Calculated properties

r2SCAN+rVV10 predicts that a surface W atom (bonded to 10 W, and to N of the adsorbate; 0.1 Å above the adsorbate-free surface's top heavy atom) beside intact adsorbed pyridine on pristine W(110) (coverage 0.88 per nm²) has a shortest W–W bond length of 2.74 angstrom, an upper end of the W–W bond-length range of 3.20 angstrom and a distance from surface W to the bonded N atom of the adsorbate of 2.08 angstrom.